Simulation summary

Within PBEsol+SOC, Ca1 Fe1 O1 Te1 (P2₁/m) ((001)-plane biaxial strain: -2%) is found to have a net magnetization of 0.00 μB per atom.